Calculations on YRu2Ge3 (Cmcm) with r2SCAN meta-GGA yield an electrons per atom (filled shells, Ge 4p) of 2.6 and a band centre from the Fermi level (filled shells, Ge 4p) of -3.27 eV.